LAK gives the (010) surface of InGaAl2Sb4 (space group Cm) (4.4 Å film) (remark: doubtful: it includes the strain energy of another functional's geometry) a surface energy γ of 0.45 J/m^2.

r2SCAN+rVV10 gives the (11-20) surface of ZnSiN2 (space group P3m1) (9.1 Å film) (remark: doubtful: it includes the strain energy of another functional's geometry) a surface energy γ of 1.37 J/m^2.

revPBE+D3(BJ) predicts that the InBAs2(11-20) surface (space group #160) (3.8 Å thick) has a surface energy γ of 0.46 J/m^2.

PET-OMAD-S (machine-learned potential) gives the ScAlAs2(11-20) surface (space group #166) (7.6 Å thick) a surface energy γ of 1.00 J/m^2.

r2SCAN meta-GGA predicts that the Ta2WMo2(010) surface (space group #69) (6.9 Å thick) has a surface energy γ of 2.98 J/m^2.

PBE+D3(BJ) predicts that the (11-20) surface of GaBP2 (space group P3m1) (8.8 Å film) (remark: doubtful: it includes the strain energy of another functional's geometry) has a surface energy γ of 0.69 J/m^2.

MEAM (force field) gives the Pd2Ni5(100) surface (space group #12) (4.0 Å thick) a surface energy γ of 1.90 J/m^2.

PET-OMAD-S (machine-learned potential) predicts that the ordered PtGe0.5Si0.5(100) surface (space group #51) (9.9 Å thick) has a surface energy γ of 0.70 J/m^2.